Simulation summary

Mg2Cu3Zn [P6_3/mmc, No. 194] was studied in r2SCAN meta-GGA, where its computed band gap equals 0.0 eV.
Within HSE06 hybrid DFT, YbRhF6 [Fm-3m, No. 225] is found to have a computed band gap of 3.9 eV.